Simulation summary

Compound & Symmetry & System & Theory & Result \\
\hline
monoclinic Ag₂HgSnTe₂S₂ & C2, monoclinic & vacancy on the Ag sublattice & r2SCAN+rVV10 with HSE06 band edges & transition level above valence band (0/-1) 0.12 eV; transition level below conduction band (0/-1) 0.53 eV \\
indium aluminum antimonide (InAl$_{3}$Sb$_{4}$) & P$\bar{4}$3m & indium-on-aluminum antisite defect, at the defect's most favorable μ limit & r2SCAN+rVV10 with HSE06 band edges & formation energy with Fermi level at valence band top (charge 0) -0.01 eV \\